La₆Ge₃I₅ (P1̄) by PBEsol -> density of states N(E) averaged over approximately E_F ± 0.4 eV 0.272 states/eV per atom
Bi₂O₂Se (I4/mmm), antimony incorporated on the bismuth sublattice, 1 of 18 replaced by HSE06 -> lattice parameter a 3.873 Å, unit-cell edge length c 12.35 Å, average nearest-neighbor distance at the 4-coordinate dopant site 2.101 Å, per-atom volume change ΔV/V_0 0.663 %